r2SCAN gives MgHf3 (I4/mmm) a Hf 5d PDOS per atom integrated over occupied states of 3.2 and an occupied Hf 5d band center relative to the Fermi level of -1.36 eV.

r2SCAN gives ScPd7P2 (I4/mmm) a Sc 3d PDOS per atom integrated over occupied states of 1.7, an occupied Sc 3d band center relative to the Fermi level of -2.95 eV, a Pd 4d PDOS per atom integrated over occupied states of 9.2, an occupied Pd 4d band center relative to the Fermi level of -3.58 eV, a P 3p PDOS per atom integrated over occupied states of 3.5 and an occupied P 3p band center relative to the Fermi level of -5.46 eV.

r2SCAN predicts that La3RuIn (P21/m) has an In 5s PDOS per atom integrated over occupied states of 1.2, an occupied In 5s band center relative to the Fermi level of -5.45 eV, an In 5p PDOS per atom integrated over occupied states of 2.3 and an occupied In 5p band center relative to the Fermi level of -1.34 eV.

r²SCAN+U gives Mn3O(SeO3)3 (C2/m) a Mn 3d PDOS per atom integrated over occupied states of 4.9, an occupied Mn 3d band center relative to the Fermi level of -3.86 eV, a Se 4p PDOS per atom integrated over occupied states of 2.0, an occupied Se 4p band center relative to the Fermi level of -6.10 eV, an O 2p PDOS per atom integrated over occupied states of 4.8 and an occupied O 2p band center relative to the Fermi level of -4.20 eV.

r²SCAN+rVV10 predicts that Mg2In4Bi3 (P-1) has an In 5s PDOS per atom integrated over occupied states of 1.4, an occupied In 5s band center relative to the Fermi level of -4.84 eV, an In 5p PDOS per atom integrated over occupied states of 1.9, a Bi 6s PDOS per atom integrated over occupied states of 1.8, an occupied Bi 6s band center relative to the Fermi level of -10.84 eV and a Bi 6p PDOS per atom integrated over occupied states of 3.6.

r2SCAN predicts that BaPd4Bi2 (I4/mcm) has a Bi 6p PDOS per atom integrated over occupied states of 3.5 and an occupied Bi 6p band center relative to the Fermi level of -3.37 eV.

r2SCAN gives La3CuSi2 (Pnma) a Si 3p PDOS per atom integrated over occupied states of 3.1 and an occupied Si 3p band center relative to the Fermi level of -1.77 eV.

r²SCAN+U gives CaNi2O4 (P-1) a Ni 3d PDOS per atom integrated over occupied states of 8.1, a band center ε_3d − E_VBM of occupied Ni states of -3.54 eV, an O 2p PDOS per atom integrated over occupied states of 5.1 and a band center ε_2p − E_VBM of occupied O states of -3.13 eV.

r²SCAN+rVV10 gives (BrF4)(AsF6) (P-1) an As 4s PDOS per atom integrated over occupied states of 0.6, a band center ε_4s − E_VBM of occupied As states of -8.39 eV, an As 4p PDOS per atom integrated over occupied states of 0.9, a band center ε_4p − E_VBM of occupied As states of -4.48 eV, a Br 4p PDOS per atom integrated over occupied states of 2.1 and a band center ε_4p − E_VBM of occupied Br states of -7.18 eV.

r2SCAN predicts that Mg3Pt2Al (Fd-3m) has a Pt 5d PDOS per atom integrated over occupied states of 9.3, an occupied Pt 5d band center relative to the Fermi level of -3.70 eV, an Al 3p PDOS per atom integrated over occupied states of 2.7 and an occupied Al 3p band center relative to the Fermi level of -4.07 eV.

r2SCAN predicts that YCu6O8Cl (Fm-3m) has an O 2p PDOS per atom integrated over occupied states of 5.0 and an occupied O 2p band center relative to the Fermi level of -4.06 eV.

r²SCAN+U predicts that BaAg4Cu3F12 (Im-3) has a F 2p PDOS per atom integrated over occupied states of 5.7 and a band center ε_2p − E_VBM of occupied F states of -4.64 eV.

r2SCAN gives NaRhGeO4 (Imma) a Rh 4d PDOS per atom integrated over occupied states of 7.3, a band center ε_4d − E_VBM of occupied Rh states of -1.92 eV, a Ge 4s PDOS per atom integrated over occupied states of 0.7, a band center ε_4s − E_VBM of occupied Ge states of -8.25 eV, a Ge 4p PDOS per atom integrated over occupied states of 0.9 and a band center ε_4p − E_VBM of occupied Ge states of -5.75 eV.

r2SCAN predicts that GdPdAl (P-62m) has a Gd 5d PDOS per atom integrated over occupied states of 2.1, an occupied Gd 5d band center relative to the Fermi level of -2.38 eV, a Gd 4f PDOS per atom integrated over occupied states of 7.0, an occupied Gd 4f band center relative to the Fermi level of -5.31 eV, a Pd 4d PDOS per atom integrated over occupied states of 9.2 and an occupied Pd 4d band center relative to the Fermi level of -3.66 eV.

r2SCAN gives VW2MoCr (P21/m) a Cr 3d PDOS per atom integrated over occupied states of 5.2 and an occupied Cr 3d band center relative to the Fermi level of -1.92 eV.

r²SCAN+rVV10 gives C15H14BrN2O3V (Pc) a N 2p PDOS per atom integrated over occupied states of 3.7, a band center ε_2p − E_VBM of occupied N states of -5.11 eV, a H 1s PDOS per atom integrated over occupied states of 0.7, a band center ε_1s − E_VBM of occupied H states of -5.74 eV, a V 3d PDOS per atom integrated over occupied states of 3.0 and a band center ε_3d − E_VBM of occupied V states of -3.10 eV.

r2SCAN predicts that CePtSi (I41md) has a Ce 5d PDOS per atom integrated over occupied states of 2.1, an occupied Ce 5d band center relative to the Fermi level of -2.70 eV, a Ce 4f PDOS per atom integrated over occupied states of 1.1, an occupied Ce 4f band center relative to the Fermi level of -0.32 eV, a Pt 5d PDOS per atom integrated over occupied states of 8.9 and an occupied Pt 5d band center relative to the Fermi level of -3.89 eV.

r²SCAN+rVV10 gives AuSbSe (Cm) an Au 5d PDOS per atom integrated over occupied states of 9.5, an occupied Au 5d band center relative to the Fermi level of -5.00 eV, a Sb 5s PDOS per atom integrated over occupied states of 1.9, an occupied Sb 5s band center relative to the Fermi level of -9.27 eV, a Sb 5p PDOS per atom integrated over occupied states of 3.0 and an occupied Sb 5p band center relative to the Fermi level of -3.71 eV.

r2SCAN predicts that ErNiB4 (Pbam) has an Er 5d PDOS per atom integrated over occupied states of 2.1, an occupied Er 5d band center relative to the Fermi level of -4.52 eV, a Ni 3d PDOS per atom integrated over occupied states of 8.6, an occupied Ni 3d band center relative to the Fermi level of -2.87 eV, a B 2p PDOS per atom integrated over occupied states of 2.5 and an occupied B 2p band center relative to the Fermi level of -4.74 eV.

r²SCAN+rVV10 gives K3Pu3SnS8 (R-3m) a K 3p PDOS per atom integrated over occupied states of 6.0, an occupied K 3p band center relative to the Fermi level of -14.20 eV, a Pu 6d PDOS per atom integrated over occupied states of 2.0, a Pu 5f PDOS per atom integrated over occupied states of 5.1, an occupied Pu 5f band center relative to the Fermi level of -1.09 eV and a Sn 5s PDOS per atom integrated over occupied states of 1.3.

r²SCAN+rVV10 gives ZrCl4 (P2/c) a Zr 4d PDOS per atom integrated over occupied states of 2.4, a Cl 3p PDOS per atom integrated over occupied states of 5.3 and a band center ε_3p − E_VBM of occupied Cl states of -1.48 eV.

r²SCAN+rVV10 predicts that C30H40CoN6 (P-1) has a C 2p PDOS per atom integrated over occupied states of 2.8 and a band center ε_2p − E_VBM of occupied C states of -5.97 eV.

r2SCAN gives NaCdIn2 (Cmcm) a Cd 4d PDOS per atom integrated over occupied states of 9.9, an occupied Cd 4d band center relative to the Fermi level of -9.33 eV, an In 5s PDOS per atom integrated over occupied states of 1.4, an occupied In 5s band center relative to the Fermi level of -5.35 eV, an In 5p PDOS per atom integrated over occupied states of 2.5 and an occupied In 5p band center relative to the Fermi level of -2.53 eV.

r2SCAN predicts that Nd3NiGaSe7 (P63) has a Nd 5d PDOS per atom integrated over occupied states of 1.8, a Ni 3d PDOS per atom integrated over occupied states of 8.5, a band center ε_3d − E_VBM of occupied Ni states of -2.24 eV, a Ga 4s PDOS per atom integrated over occupied states of 1.0, a band center ε_4s − E_VBM of occupied Ga states of -7.33 eV and a Ga 4p PDOS per atom integrated over occupied states of 1.7.

r2SCAN predicts that Zr5Sn3Sb (P63/mcm) has a Sb 5s PDOS per atom integrated over occupied states of 1.5, an occupied Sb 5s band center relative to the Fermi level of -10.51 eV, a Sb 5p PDOS per atom integrated over occupied states of 3.4 and an occupied Sb 5p band center relative to the Fermi level of -3.93 eV.

r2SCAN gives BaRh5P3 (Cmcm) a Ba 5p PDOS per atom integrated over occupied states of 6.0, an occupied Ba 5p band center relative to the Fermi level of -13.08 eV, a Rh 4d PDOS per atom integrated over occupied states of 8.3, an occupied Rh 4d band center relative to the Fermi level of -2.88 eV, a P 3p PDOS per atom integrated over occupied states of 3.5 and an occupied P 3p band center relative to the Fermi level of -4.73 eV.

r2SCAN gives PdSeF6 (R-3) a Pd 4d PDOS per atom integrated over occupied states of 8.2, a band center ε_4d − E_VBM of occupied Pd states of -1.90 eV, a Se 4p PDOS per atom integrated over occupied states of 1.6, a band center ε_4p − E_VBM of occupied Se states of -7.34 eV, a F 2p PDOS per atom integrated over occupied states of 5.5 and a band center ε_2p − E_VBM of occupied F states of -4.20 eV.

r²SCAN+rVV10 gives CsLiYI5 (C2/c) a Cs 5p PDOS per atom integrated over occupied states of 6.0, a band center ε_5p − E_VBM of occupied Cs states of -7.01 eV, an Y 4d PDOS per atom integrated over occupied states of 1.7, an I 5p PDOS per atom integrated over occupied states of 5.5 and a band center ε_5p − E_VBM of occupied I states of -1.08 eV.

r2SCAN predicts that Ru2AlGe (Fm-3m) has a Ge 4p PDOS per atom integrated over occupied states of 2.6 and an occupied Ge 4p band center relative to the Fermi level of -4.72 eV.

r²SCAN+U+rVV10 gives C2H12F4N2O2V (P21) a C 2p PDOS per atom integrated over occupied states of 2.9, a band center ε_2p − E_VBM of occupied C states of -6.20 eV, an O 2p PDOS per atom integrated over occupied states of 4.9, a band center ε_2p − E_VBM of occupied O states of -3.95 eV, a F 2p PDOS per atom integrated over occupied states of 5.6 and a band center ε_2p − E_VBM of occupied F states of -4.37 eV.

r2SCAN gives RaCaOsO6 (P312) an Os 5d PDOS per atom integrated over occupied states of 4.6, a band center ε_5d − E_VBM of occupied Os states of -5.39 eV, an O 2p PDOS per atom integrated over occupied states of 4.9 and a band center ε_2p − E_VBM of occupied O states of -1.97 eV.

r²SCAN+rVV10 gives Tl2HgSnBr4 (C2/m) a Tl 6s PDOS per atom integrated over occupied states of 2.0, a band center ε_6s − E_VBM of occupied Tl states of -4.21 eV, a Tl 6p PDOS per atom integrated over occupied states of 1.0, a Hg 5d PDOS per atom integrated over occupied states of 10, a band center ε_5d − E_VBM of occupied Hg states of -5.41 eV and a Sn 5s PDOS per atom integrated over occupied states of 2.0.